First-principles data

Formula & Space group & Method & Result \\
\hline
VTcN$_{4}$H$_{4}$ & Pm, No. 6 & r²SCAN+rVV10 & net magnetic moment μ 0.00 μB/atom \\
Nd$_{2}$Ge$_{3}$Te$_{5}$Se$_{5}$ & Pmn2$_{1}$, No. 31 & vdW-DF3-opt2 & D$_{calc}$ 6.26 g/cm^3; energy relative to competing phases 44 meV atom⁻¹; electronic DOS g(E$_{F}$) 0.15 per eV per atom \\